Simulation summary

According to r2SCAN meta-GGA, a 2D form of SnAsSe3 (untwisted bilayer, Se over a subsurface Se site of the other layer) has a work function φ of 5.13 eV.
At the rVV10 level, a 2D form of cobalt monoselenide (parallel-stacked bilayer with Se in the hollow position) shows a work function φ of 4.53 eV.
According to DFT-LDA, a sheet of Ni3GaTe2 (two layers, parallel, Te over Te) has a work function φ of 4.50 eV.
At the r²SCAN+D3(BJ) level, a 2D form of NbSeTe (remark: doubtful) shows a work function φ of 5.16 eV.
At the HSE06 hybrid DFT level, a 2D form of MnSeTe (remark: doubtful) shows a work function φ of 4.86 eV.
At the HISS level, a sheet of SnZnS2 (two layers, parallel, S over a hollow) (remark: doubtful) shows a work function φ of 3.20 eV.
According to rev-vdW-DF2, a 2D form of GeSb2Se4 (bilayer, 0° twist, Se atop Se) (remark: doubtful: the k-mesh, or the interpolation on it, may be too coarse) has a work function φ of 5.75 eV.
At the r²SCAN+D3(BJ) level, a 2D form of Co2AsTe2 shows a work function φ of 4.71 eV.
At the r²SCAN+rVV10 level, a 2D form of iron dichloride shows a work function φ of 5.42 eV.
At the DFT-LDA level, a 2D form of InSb2Te4 shows a work function φ of 4.64 eV.
At the HSE06 hybrid DFT level, a sheet of SnGeTe2 (two layers, turned 180°, Sn over a deeper Te) (remark: doubtful) shows a work function φ of 4.95 eV.
According to N12-SX, a 2D form of HfBiTe (hafnium bismuth telluride) (bilayer, 180° twist, Te on top of Bi) (remark: doubtful) has a work function φ of 4.45 eV.
According to HSE06 hybrid DFT, a sheet of Mn2SSe2 (two layers, turned 180°, Se over Se) has a work function φ of 5.87 eV.
According to mBEEF, a 2D form of PbZnSe2 (lead zinc selenide) (two monolayers stacked with a 180° twist, selenium over hollow sites) (remark: doubtful) has a work function φ of 2.74 eV.
At the rVV10 level, a sheet of Ni3GeTe2 shows a work function φ of 4.47 eV.
According to TM, a 2D form of Ti2PSe2 (parallel-stacked bilayer, Se on top of P) has a work function φ of 5.33 eV.